{"compound": "orthorhombic KLiUSe3", "space_group": "Cmcm, no. 63", "method": "r²SCAN+rVV10", "E_form [eV atom⁻¹]": -1.6}